When C9H20Br5N [No. 82] is calculated with HSE06, the computed direct band gap is 4.06 eV and the computed fundamental gap including spin–orbit effects is 3.59 eV. We ran r2SCAN on Mg4Sc3S8 [No. 12] and found that its imaginary part of the interband dielectric function at 3 eV is 0.66 and its imaginary part of the interband dielectric function at 5 eV is 5.9. When Nb4SnC2S [P-6m2] is calculated with r2SCAN, the N_4d(EF) of Nb in states/(eV·Nb atom) is 0.60, the N_5s(EF) of Sn in states/(eV·Sn atom) is 0.032, the N_5p(EF) of Sn in states/(eV·Sn atom) is 0.23, the N_2p(EF) of C in states/(eV·C atom) is 0.076 and the N_3p(EF) of S in states/(eV·S atom) is 0.075. We ran r2SCAN+U on MnNbO4 [No. 12] and found that its largest sphere-integrated spin magnetic moment is 3.33 μB. We ran r2SCAN on ordered Hf0.75Ti0.25Al2 [No. 160] and found that its imaginary part of the interband dielectric function at 3 eV is 16 and its imaginary part of the interband dielectric function at 5 eV is 11. We ran r2SCAN on Zr2Se3 [No. 12] and found that its distance between the nearest zirconium and selenium atoms is 2.66 angstrom. When NaYCo2F8 [No. 65] is calculated with r2SCAN+U, the formation energy is -3.1 eV atom⁻¹. When Cu2VTe3 [P21/m] is calculated with HSE06, the computed E_gap is 0.0 eV. We ran r2SCAN+rVV10 on C13H12O3 [No. 4] and found that its energy spacing of the two uppermost valence bands is 0.00 eV. When β-Lu2Si2O7 is calculated with r2SCAN, the average QTAIM charge of Lu is 2.27 e, the average QTAIM charge of Si is 3.33 e and the average QTAIM charge of O is -1.60 e. We ran r2SCAN+rVV10 on SrTe3 [No. 113] and found that its basal-plane hole effective mass is 0.60 m0 and its hole mass parallel to the c-axis is 0.93 m0. We ran r2SCAN on BaCrIO6 [No. 149] and found that its EFG tensor eigenvalue Vzz for Ba is -15.4 ×10²¹ V/m², its electric field gradient asymmetry η at the barium nucleus is 0.00, its magnitude of e²qQ/h at the Ba site is 87.7 MHz, its highest Ba NQR frequency is 43.9 MHz, its EFG tensor eigenvalue Vzz for Cr is 1.62 ×10²¹ V/m² and its electric field gradient asymmetry η at the chromium nucleus is 0.02. When K2InPuF8 [No. 119] is calculated with r2SCAN, the magnetization M is 0.4 μ_B/atom. We ran r2SCAN on Sc2Ni2Ga [C2/c] and found that its formation energy is -0.6 eV atom⁻¹. When KPuO2(NO3)3 [C2/c] is calculated with r2SCAN+U, the average volume per atom is 14 Å³ per atom. We ran r2SCAN on Hf3Ti2Rh3 [P63/mcm] and found that its per-atom electron population of the occupied Hf(5d) states is 2.9, its occupied Hf 5d band centre relative to EF is -2.35 eV, its per-atom electron population of the occupied Ti(3d) states is 2.9, its occupied Ti 3d band centre relative to EF is -1.80 eV, its per-atom electron population of the occupied Rh(4d) states is 8.3 and its occupied Rh 4d band centre relative to EF is -3.27 eV.